When Gd2Cu2Sn (space group No. 65) is calculated with r²SCAN, the calculated density is 8.62 g/cm3, the energy above the lowest-energy combination of other phases is 54 meV atom⁻¹, the cohesive energy (E_coh) is 4.29 eV/atom and the DOS at E_F is 0.54 per eV per atom.
When Ti2Ta3Mo4 (space group No. 164) is calculated with r²SCAN, the calculated density is 11.45 g/cm3, the energy above the lowest-energy combination of other phases is 46 meV atom⁻¹, the cohesive energy (E_coh) is 6.31 eV/atom and the DOS at E_F is 1.04 per eV per atom.
We ran r2SCAN+rVV10 on dehydroxylated pyrophyllite (Al2Si4O11) (space group No. 2) and found that its calculated density is 2.62 g/cm3, its energy above the lowest-energy combination of other phases is 56 meV atom⁻¹ and its cohesive energy (E_coh) is 6.52 eV/atom.
We ran r²SCAN on ScAsTe (space group No. 62) and found that its calculated density is 6.09 g/cm3, its energy above the lowest-energy combination of other phases is 53 meV atom⁻¹ and its cohesive energy (E_coh) is 4.16 eV/atom.
When MgBe2Se3 (space group No. 9) is calculated with r2SCAN+rVV10, the calculated density is 3.91 g/cm3, the energy above the lowest-energy combination of other phases is 56 meV atom⁻¹ and the cohesive energy (E_coh) is 4.01 eV/atom.
We ran r²SCAN on MoCo3 (space group No. 187) and found that its calculated density is 9.37 g/cm3, its energy above the lowest-energy combination of other phases is 257 meV atom⁻¹, its cohesive energy (E_coh) is 4.70 eV/atom and its DOS at E_F is 0.95 per eV per atom.
When BaGdO2 (space group No. 166) is calculated with r²SCAN, the calculated density is 7.81 g/cm3, the energy above the lowest-energy combination of other phases is 90 meV atom⁻¹, the cohesive energy (E_coh) is 5.89 eV/atom and the DOS at E_F is 0.30 per eV per atom.
When Y4Ni3Al16 (space group No. 123) is calculated with r²SCAN, the calculated density is 3.98 g/cm3, the energy above the lowest-energy combination of other phases is 35 meV atom⁻¹, the cohesive energy (E_coh) is 4.33 eV/atom and the DOS at E_F is 0.23 per eV per atom.